DFT results

compound; case; theory; remark; BDE at 0 K [eV]
C2F5CH=CH2(g) dissociating to CF3CF2CHCH(g) and H(g); parent molecule: 3,3,4,4,4-pentafluoro-1-butene; ωB97M-V//ωB97X-D3(BJ); not checked against measurements; 4.80
the gas-phase dissociation PH2(OH) → PH(OH) + H; -; CCSD(T)//ωB97X-D3(BJ); not checked against measurements; 3.25